{"formula": "SrZrO3/KTaO3 heterojunction, (001) orientation, at the in-plane lattice constant of SrZrO3", "xc": "a dielectric-dependent hybrid with spin–orbit coupling", "remark": "this method failed a lab check: barrier for electrons", "conduction band offset of KTaO3 with respect to SrZrO3 [eV]": -1.84}
{"formula": "TaS2 (0001) with a LaCu2 (0001) overlayer", "xc": "r²SCAN+rVV10", "W_sep [J m⁻²]": 2.54, "d_min (film–substrate) [Å]": 2.73, "ΔΦ (LaCu2 relative to TaS2) [eV]": -3.36}
{"formula": "Ca4Bi2O (001) covered by Cu (100)", "xc": "r²SCAN+rVV10 with HSE06 band edges", "remark": "this method failed a lab check: a barrier's change between two metals on one substrate", "electron barrier height [eV]": 0.431, "hole barrier height [eV]": 0.492}
{"formula": "BiGaO3 (001) covered by Nb (100)", "xc": "r²SCAN+rVV10 with HSE06 band edges", "remark": "this method failed a lab check: a barrier's change between two metals on one substrate", "electron barrier height [eV]": 0.448, "hole barrier height [eV]": 2.49}
{"formula": "SrAgP (10-10) deposited on Si (100)", "xc": "r²SCAN+rVV10 with HSE06 band edges", "valence band offset of SrAgP with respect to Si [eV]": 0.340, "conduction band offset of SrAgP with respect to Si [eV]": 0.167}
{"formula": "Cmcm VB(111) on Cmcm CrB(111)", "xc": "r²SCAN+rVV10", "W_sep [J m⁻²]": 7.11, "d_min (film–substrate) [Å]": 1.77, "ΔΦ (VB relative to CrB) [eV]": -0.477}
{"formula": "La2SiO5 (100) with an Au (111) overlayer", "xc": "r²SCAN+rVV10", "d_min (film–substrate) [Å]": 2.40, "interface dipole [eV]": 1.83}
{"formula": "AgInS2 (110) deposited on BaSnO3 (110)", "xc": "r²SCAN+rVV10 with HSE06 band edges", "valence band offset of AgInS2 with respect to BaSnO3 [eV]": 1.91, "conduction band offset of AgInS2 with respect to BaSnO3 [eV]": 0.780}